Calculated properties

Ru2TaHf (Fm-3m, cubic) | r2SCAN | theoretical density 14.37 g cm⁻³ | crystal binding energy relative to isolated atoms 7.32 eV atom⁻¹ | DOS at the Fermi level 0.762 per eV per atom
Sc4C5 (Pbam, orthorhombic) | r2SCAN+rVV10 | theoretical density 3.47 g cm⁻³ | energy above the lowest-energy combination of other phases 22 meV per atom | crystal binding energy relative to isolated atoms 6.72 eV atom⁻¹ | DOS at the Fermi level 0.31 per eV per atom
WHg12Mg3Se16 (I-43m, cubic) | r2SCAN+rVV10 | theoretical density 7.14 g cm⁻³ | energy above the lowest-energy combination of other phases 144 meV per atom | crystal binding energy relative to isolated atoms 2.43 eV atom⁻¹ | DOS at the Fermi level 0.23 per eV per atom
ZrTlTe2 (P-3m1, trigonal) | r2SCAN+rVV10 | theoretical density 7.55 g cm⁻³ | energy above the lowest-energy combination of other phases -15 meV per atom | crystal binding energy relative to isolated atoms 4.16 eV atom⁻¹ | DOS at the Fermi level 0.43 per eV per atom
Zn32S31 (R3m, rhombohedral), ISPIN = 1 | r2SCAN | theoretical density 4.16 g cm⁻³ | crystal binding energy relative to isolated atoms 3.14 eV atom⁻¹
Sb4S3 (R-3m, rhombohedral) | rev-vdW-DF2 | theoretical density 5.27 g cm⁻³ | energy above the lowest-energy combination of other phases 48 meV per atom | DOS at the Fermi level 0.05 per eV per atom
Cu3GeSe4 (Pmn21, orthorhombic) | r2SCAN | theoretical density 5.70 g cm⁻³ | energy above the lowest-energy combination of other phases 9 meV per atom | crystal binding energy relative to isolated atoms 3.51 eV atom⁻¹ | DOS at the Fermi level 0.46 per eV per atom
V2ZrCaO8 (I-4m2, tetragonal) | r2SCAN+rVV10 | theoretical density 4.01 g cm⁻³ | energy above the lowest-energy combination of other phases -17 meV per atom | crystal binding energy relative to isolated atoms 6.51 eV atom⁻¹
SnZr3O8 (P-43m, cubic) | r2SCAN | theoretical density 6.40 g cm⁻³ | energy above the lowest-energy combination of other phases 48 meV per atom | crystal binding energy relative to isolated atoms 6.79 eV atom⁻¹
BaCa2As2O8 (C2/c, monoclinic), ISPIN = 1 | r2SCAN+rVV10 | theoretical density 4.69 g cm⁻³ | crystal binding energy relative to isolated atoms 5.27 eV atom⁻¹
ThTaC2 (R-3m), no spin | r2SCAN | theoretical density 12.60 g cm⁻³ | crystal binding energy relative to isolated atoms 7.76 eV atom⁻¹ | DOS at the Fermi level 0.332 per eV per atom
Al3Sr (P63/mmc, hexagonal) | r2SCAN | theoretical density 3.19 g cm⁻³ | energy above the lowest-energy combination of other phases 43 meV per atom | crystal binding energy relative to isolated atoms 3.38 eV atom⁻¹ | DOS at the Fermi level 0.42 per eV per atom
InMg3Y4 (Im-3m, cubic) | r2SCAN | theoretical density 4.15 g cm⁻³ | energy above the lowest-energy combination of other phases 0 meV per atom | crystal binding energy relative to isolated atoms 3.27 eV atom⁻¹ | DOS at the Fermi level 1.07 per eV per atom
YEr7Na24Br48 (P-1, triclinic) | r2SCAN+rVV10 | theoretical density 4.13 g cm⁻³ | energy above the lowest-energy combination of other phases 7 meV per atom
FeCo3Al2 (P4/mmm) | r2SCAN | theoretical density 6.97 g cm⁻³ | energy above the lowest-energy combination of other phases 22 meV per atom | crystal binding energy relative to isolated atoms 4.75 eV atom⁻¹ | DOS at the Fermi level 0.22 per eV per atom
Ni7Si16As (Fm-3m) | r2SCAN | theoretical density 4.72 g cm⁻³ | energy above the lowest-energy combination of other phases 160 meV per atom | crystal binding energy relative to isolated atoms 4.75 eV atom⁻¹ | DOS at the Fermi level 0.29 per eV per atom
InGeSe3 (P-31m, trigonal) | r2SCAN+rVV10 | theoretical density 5.50 g cm⁻³ | energy above the lowest-energy combination of other phases -41 meV per atom | crystal binding energy relative to isolated atoms 3.48 eV atom⁻¹
V5Nb3 (Cmmm, orthorhombic) | r2SCAN | theoretical density 7.31 g cm⁻³ | energy above the lowest-energy combination of other phases 86 meV per atom | crystal binding energy relative to isolated atoms 5.30 eV atom⁻¹ | DOS at the Fermi level 1.22 per eV per atom
Au2BaSiSe4 (I222, orthorhombic) | r2SCAN+rVV10 | theoretical density 6.74 g cm⁻³ | energy above the lowest-energy combination of other phases 26 meV per atom | crystal binding energy relative to isolated atoms 4.03 eV atom⁻¹
alpha-NaAlO2 (R-3m), no spin | r2SCAN+rVV10 | theoretical density 3.65 g cm⁻³ | crystal binding energy relative to isolated atoms 5.48 eV atom⁻¹; vs lab value: NaAlO2 (α-NaFeO2 type, R-3m): density = 3.61 g/cm³ (high-pressure form, synthesised at 110 kbar and 900 C)
ε-W2C | r2SCAN | theoretical density 16.85 g cm⁻³ | energy above the lowest-energy combination of other phases 127 meV per atom | crystal binding energy relative to isolated atoms 7.84 eV atom⁻¹ | DOS at the Fermi level 0.54 per eV per atom; vs lab value: W2C (hexagonal): cohesive energy = 8.44 eV per atom (atomization energy from thermochemical data at 298 K); W2C (phase not stated): density = 17.15 g/cm³ (given as specific gravity)
AlCr3C2 (P63/mmc, hexagonal) | r2SCAN | theoretical density 5.26 g cm⁻³ | energy above the lowest-energy combination of other phases 34 meV per atom | crystal binding energy relative to isolated atoms 4.94 eV atom⁻¹ | DOS at the Fermi level 0.59 per eV per atom
BeCd3S4 (I-42m, tetragonal) | r2SCAN | theoretical density 4.47 g cm⁻³ | energy above the lowest-energy combination of other phases 31 meV per atom | crystal binding energy relative to isolated atoms 3.23 eV atom⁻¹
AsN9 (P21/c) | r2SCAN | theoretical density 2.26 g cm⁻³ | energy above the lowest-energy combination of other phases 698 meV per atom | crystal binding energy relative to isolated atoms 3.91 eV atom⁻¹
Al8Ca8O19 (Cm, monoclinic) | HSE06 | theoretical density 3.45 g cm⁻³ | energy above the lowest-energy combination of other phases 53 meV per atom
MgSn(AsO4)2 (C2/m) | r2SCAN | theoretical density 4.75 g cm⁻³ | energy above the lowest-energy combination of other phases 31 meV per atom | crystal binding energy relative to isolated atoms 4.55 eV atom⁻¹
Ga7AlN8 (P3m1) | r2SCAN+rVV10 | theoretical density 5.82 g cm⁻³ | energy above the lowest-energy combination of other phases 2 meV per atom | crystal binding energy relative to isolated atoms 4.79 eV atom⁻¹
SrY15Si16 (Cmm2) | r2SCAN | theoretical density 4.41 g cm⁻³ | energy above the lowest-energy combination of other phases 20 meV per atom | crystal binding energy relative to isolated atoms 5.19 eV atom⁻¹ | DOS at the Fermi level 0.49 per eV per atom
Sn2AgSr3 (Pnma, orthorhombic) | r2SCAN | theoretical density 4.89 g cm⁻³ | energy above the lowest-energy combination of other phases 37 meV per atom | crystal binding energy relative to isolated atoms 3.09 eV atom⁻¹ | DOS at the Fermi level 0.76 per eV per atom
CaAg8Zn4 (I4/mmm) | PBEsol | theoretical density 8.81 g cm⁻³ | energy above the lowest-energy combination of other phases -10 meV per atom | DOS at the Fermi level 0.36 per eV per atom
stibioclaudetite (SbAsO3) (P21/c, monoclinic) | r2SCAN+rVV10 | theoretical density 5.12 g cm⁻³ | energy above the lowest-energy combination of other phases -15 meV per atom | crystal binding energy relative to isolated atoms 4.27 eV atom⁻¹
zinc-blende MgSe (F-43m, cubic) | r2SCAN+rVV10 | theoretical density 3.29 g cm⁻³ | energy above the lowest-energy combination of other phases 24 meV per atom | crystal binding energy relative to isolated atoms 3.71 eV atom⁻¹; vs lab value: MgSe (phase not stated): cohesive energy = 662 kJ/mol (heats of formation); MgSe (rock salt, Fm-3m): density = 4.21 g/cm³